formula & symmetry & method & largest coupling of a shear thickness vibration [%] \\
\hline
monoclinic InNb$_{3}$O$_{9}$ & #4 & r²SCAN & 8.3 \\